Calculated properties

CrZrF6 in I4/mmm, #139 / r2SCAN+U / volume 17 Å³/atom
C10H10ClFN2OS in P-1, #2 / r2SCAN+rVV10 / volume 10 Å³/atom
Sr2CdPtO6 in P2_1/c, #14 / r2SCAN / volume 14 Å³/atom
MnRh2Ga4 in P4/mmm / r2SCAN / volume 15 Å³/atom